Computed values

PbSe4Sr3 (Cmmm), As dopant on a Se site (As(Se)) by r²SCAN+rVV10, against HSE06's band edges -> dopant acceptor ionization energy E_A − E_V 0.84 eV, depth of the defect's deepest level from the nearer band edge 0.84 eV
Sr3Y8CuF32 (P1) by DFT-r2SCAN -> crystal density 4.74 g/cm³, energy above the convex hull of competing phases 57 meV atom⁻¹, cohesion energy 5.81 eV atom⁻¹